DFT results

r2SCAN+rVV10 shifted to the HSE06 gap gives triclinic Ca(H2SO4)2(HSO4)2 (space group #2) a long-wavelength refractive index of 1.53, an electronic contribution to the dielectric constant of 2.34, a real part of the complex refractive index at 589 nm of 1.54, a long-wavelength birefringence of 0.062, a birefringence at 589 nm of 0.064 and a constringence of 87.